DFT results

Task: estimate the r2SCAN+D4 result for BeZn3S4 (P-4m2).
Answer: calculated lowest direct bandgap 3.283 eV